DFT results

TaNi6Te2 [I4mm], (001) surface / DFT-r2SCAN / non-dissociative H2O adsorption energy with the r2SCAN functional -0.29 eV